Computed values

Formula, Symmetry, Method, Formation energy from the elements [eV atom⁻¹]
Na3Ti2VO6, No. 2, r²SCAN+U, -2.62
CeGdOs2P2O2, P4mm, r²SCAN, -2.05